Calculated properties

At the r2SCAN+rVV10 level, the silver zinc gallium telluride AgZnGaTe3 in No. 20 shows an energy of formation of -0.4 eV/atom.